| compound | space group | system | functional | result |
|---|---|---|---|---|
| Ir7Al | Fm-3m | Sn substituting for Al, 1 in 4 | r2SCAN meta-GGA | lattice constant a 7.699 Å; mean distance from the doped site to its 12 nearest neighbours 2.769 Å; change in volume per atom 1.174 % |
| Ti₂CeO₆ | P3̄1m | - | GGA-PBEsol | lattice constant a 5.070 Å; lattice constant c 4.840 Å |
| ordered Hf₀.₅Ti₀.₅Si₂ | Pmma | - | r2SCAN meta-GGA | lattice constant a 3.609 Å; lattice constant b 3.591 Å; lattice constant c 14.05 Å; density 6.178 g/cm³; mean distance to the nearest neighbour 2.523 Å; shortest distance between two atoms 2.375 Å |
| Ru₅Si | P2/m | - | r2SCAN meta-GGA | lattice constant a 3.750 Å; lattice constant b 3.748 Å; density 10.96 g/cm³; mean distance to the nearest neighbour 2.611 Å; mean distance from Si to its 12 nearest neighbours 2.692 Å |
| W₂Nb₂S₇Se | P3m1 | substitutional Sb impurity at the S site (site 7 of 7), 14.3% Sb doping | r²SCAN+D3(BJ) | lattice constant a 3.235 Å; lattice constant c 25.81 Å; mean distance from the doped site to its 3 nearest neighbours 3.001 Å; change in volume per atom 2.850 % |
| ordered WSe₁.₅Te₀.₅ | P1 | substitutional Sb impurity at the Se site (site 6 of 6), substituted fraction x = 1/12 | r²SCAN+D3(BJ) | lattice constant a 3.371 Å; lattice constant b 5.815 Å; lattice constant c 13.93 Å; mean distance from the doped site to its 3 nearest neighbours 2.754 Å; change in volume per atom 1.291 % |
| LaRhAgGa2 | Cmme | Li substituting for Ag, 1 in 6 | r2SCAN meta-GGA | lattice constant a 6.167 Å; lattice constant b 6.183 Å; lattice constant c 10.42 Å; mean distance from the doped site to its 5 nearest neighbours 2.506 Å; change in volume per atom -0.653 % |
| FeAg3C6N6 | P-31m | B substituting for C, 1 in 12 | GGA-PBEsol | lattice constant a 6.867 Å; lattice constant c 7.133 Å; mean distance from the doped site to its nearest neighbour 1.288 Å; change in volume per atom 1.068 % |